Computed values

We ran r2SCAN on La8Bi3I8 (P-3m1) and found that its ρ is 5.67 g/cm^3, its decomposition energy (negative if stable) is 31 meV/atom, its E_coh is 4.00 eV per atom and its density of states at the Fermi level is 0.36 per eV per atom.
When scheelite potassium tetraoxorhenate(VII) is calculated with HSE06, the theoretical band-gap energy is 5.87 eV.
We ran r2SCAN+rVV10 on MnBO3 (R-3) and found that its ρ is 4.25 g/cm^3, its decomposition energy (negative if stable) is 10 meV/atom and its E_coh is 6.02 eV per atom.
When CoRhTe2I2 (Cm) is calculated with r2SCAN+rVV10, the volume per atom is 27.1 Å³ per atom.